DFT results

compound & symmetry & system & method & remark & result \\
\hline
the reaction Cu(iPr-amd)* → Cu* + iPr-amd* on Al-terminated θ-CuAl2(001) precovered with 16.4 H per nm² & - & 1.83 nm² cell, iPr-amd: N,N'-diisopropylacetamidinate & RPBE//rev-vdW-DF2 & the surface itself rearranges; the layer rearranges into a higher form than its reference, and a lower one may exist; may include a further rebuilding of the surface; the barrier may be far too high, as the top wasn't joined to the reactant; no saddle, as the path falls straight to the products & activation energy along the proposed path, from the adsorbed reactant 1.94 eV \\
amorphous In-Zn-O with In:Zn = 5:1 & - & Zn atom (bonded to 5 O; 2.87 Å from the defect) at an O vacancy (charge +2; the missing O was bonded to 3 In; nearest metals In at 2.2 Å, In at 2.4 Å, In at 2.7 Å, Zn at 2.9 Å and In at 3.4 Å) & LAK on r2SCAN geometries & such values missed their lab check; a learned potential made the glass & C_Q (e²qQ/h) of ⁶⁷Zn 12.8 MHz \\
amorphous In-Ga-Zn oxide (In:Ga:Zn = 1:4:1) & - & O vacancy holding one H (charge 0; as H on metal; the missing O was bonded to 1 In, 1 Ga and 1 Zn; nearest metals In at 1.9 Å, Ga at 1.9 Å, Zn at 2.3 Å, Ga at 3.5 Å and Ga at 3.7 Å) & LAK on r2SCAN geometries & not checked against measurements; a learned potential made the glass; it may ionize in a larger cell; this form is never the stable one in HSE06 & square root of the second central moment of the full EPR spectrum due to In, Ga and H hyperfine interactions 628.3 mT; second-moment width √M2 of the full In, Ga and H ESR hyperfine envelope omitting the nucleus with the largest share of M2 89.2 mT; spin-density participation ratio normalised to a cell of about 170 atoms 0.050 \\
amorphous In-Ga-Zn-O (In:Ga:Zn = 2:3:1) & - & In atom (bonded to 6 O; to 5 O without the defect; 3.56 Å from the defect) at an O vacancy with one H 3.4 Å away (charge -1; as H on metal; the missing O was bonded to 2 In, 1 Ga and 1 Zn; the metals nearest to the vacant site are In at 1.5 Å, In at 1.8 Å, In at 2.6 Å, In at 2.8 Å and Ga at 3.4 Å) & r2SCAN & not checked against measurements; a learned potential made the glass; metals trap two of the electrons, and in HSE06 such forms are almost never as stable as charge +1; without the cell's charged background, about 0.2 eV higher per unit of positive charge; with the core hole its sign may differ & In 1s BE shift (initial state only) vs. mean In BE of the defect-free film -0.03 eV; defect-induced initial-state shift in the In 1s binding energy of the same atom 0.01 eV \\
solid Zr(C13H14)(OMe)(Me) (C13H14 has SMILES CC(C)(c1ccc[cH-]1)c1ccc[cH-]1) & - & P21/c phase, molecular solid, 4 formula units in each primitive cell & rev-vdW-DF2 & this method missed its lab check on differences between like compounds; melting and decomposition are ignored; this method overstates metal-organics' vapor pressures, on average over tenfold; this functional's sublimation energies depend on the pseudopotentials & log10 of the vapor pressure in Pa at 25 °C -1.7; log10 of the vapor pressure in Pa at 50 °C -0.2; log10 of the vapor pressure in Pa at 100 °C 2.0; log10 of the vapor pressure in Pa at 150 °C 3.8; temperature at which the vapour pressure of the solid reaches 1 Torr 375 K \\
SiO2(101) (α-cristobalite, 4.9 single silanols/nm²) & - & band of the O-H stretch of OH bonded to Si (the lower in wavenumber of 2 such; one mode per cell) at the reacting site after the step O-SiMe3* + Al2Me6 → O-Al2Me5* + SiMe4 (earlier: SiMe3(NMe2) binds at O-H and loses NMe2 as HNMe2), simulation cell of 1.6 nm² & r2SCAN+rVV10 & such values missed their lab check in r2SCAN+rVV10; the product may have lower forms & harmonic wavenumber 3794 1/cm; Morse-estimated fundamental ν01 3605 1/cm; harmonic wavenumber ν̃ of the deuterated analogue (D instead of H) 2763 1/cm \\
Si cluster model Si(SiH3)(OH)2-H undergoing Si-H oxidation by H2SO5 in water & - & 3 extra waters included explicitly, relative to the preassociated etchant at 1 M, multistep oxidation path & ωB97M-V/SMD//B3LYP-D4 & this method missed its lab check & ΔGRC relative to isolated reactants (T = 25 °C) 18.3 kJ mol⁻¹; Gibbs free energy difference ΔG at 25 °C of transition state 1 (Si-O formation accompanied by H transfer) with respect to the sum of the isolated reactants 60.5 kJ mol⁻¹; Gibbs free energy change for forming the intermediate adduct from the separated reactants at 25 °C 40.1 kJ mol⁻¹; ΔG of TS2 relative to the separated reactants (H–O formation, Si–H and O–O cleavage, 2 H transfers, 25 °C) 96.8 kJ mol⁻¹; relative free energy of the product complex (PC) at 25 °C, with the sum of the isolated reactants set to zero -446.1 kJ mol⁻¹ \\
bromellite (BeO) & - & Sb_Be defect, charge state +3, free-carrier scattering neglected, defect concentration 1 × 10²⁰ cm⁻³ & r2SCAN + T-matrix and Boltzmann transport & this method missed its lab check on dopants that give free carriers; the defect's scattering is probably a little low; its structure depends on the supercell's size & lattice thermal conductivity perpendicular to the c axis at 300 K 105 W/mK; κph(300 K) along c 105 W/mK \\
polar orthorhombic (Pca21) ZrO2 with Sr on 3.12% of the cation sites and Nb on 6.25% of the cation sites & - & stress-free, one quasi-random Zr29Nb2SrO64 cell, single domain, axis 1 the long one and 3 along the polarization as counted from fluorite & r2SCAN & not checked against measurements & C11 323 GPa; C22 368 GPa; C33 360 GPa; C23 121 GPa; C13 93 GPa; C12 123 GPa \\
isolated Sc atom on defective free-standing ML 1T-HfSe2 (one V_Se, upper Se sublayer) & - & deposited from above, final relaxed position, 47 atoms in the periodic sheet & r2SCAN+rVV10 & the spin state depends on the k-mesh & HOMO level, with the atom-side vacuum level as zero -4.50 eV; LUMO energy relative to the vacuum level on the atom's side -4.37 eV \\
HfSiO4 & I41/amd & F on O's site next to a vacancy of Hf, charge 0, spin 1/2, about C1 symmetry & DD-PBE0 on HSE06 geometries & this charge is never the stable one & integrated spin density summed over all F sites 0.00 electrons; integrated spin density summed over all Hf sites -0.01 electrons; integrated spin density summed over all O sites 1.01 electrons; integrated spin density summed over all Si sites -0.01 electrons \\
amorphous In-Ga-O with In:Ga = 1:5 & - & O atom (of those within 4 Å) whose 1s level changes most at an O vacancy (charge +2) & LAK on r2SCAN geometries & such values missed their lab check; a learned potential made the glass; some sites aren't minima in HSE06; most sites include a lasting rearrangement of the glass & ¹⁷O C_Q magnitude (mean of the 4 sites with 2 In and 2 Ga neighbors) 3.71 MHz; ¹⁷O C_Q magnitude (mean of the 6 sites with 1 In and 2 Ga neighbors) 5.61 MHz \\